Simulation summary

cubic double perovskite Ba2BiTaO6; PBE; E_f -2.5 eV/atom
Bi2Te3 (space group R-3m), +1.5% biaxial strain in the (0001) plane, other dimensions held; LDA (remark: doubtful: the gap is so narrow that the bands may be crossed or inverted); calculated direct band gap 0.116 eV [observed: unstrained Bi2Te3 (R-3m): smallest direct gap = 0.18 eV]
Ni-Al compound NiAl2 (space group P-3m1), [0001] axis strained uniaxially by -2.4%; PET-MAD-S 1.6 (machine-learned potential); lowest optical phonon frequency at Γ (imaginary shown as negative) 196.1 cm^-1
MgZn3S3Se (space group R3m), +1.5% strain along [1-100], no Poisson relaxation; PBE+D3(BJ); electron effective mass 0.17 m₀